Computed values

Formula & Symmetry & Theory & Computed band gap [eV] \\
\hline
Ag2Mg4Ga2Se3S5 & P1 & HSE06@PBE & 3.0 \\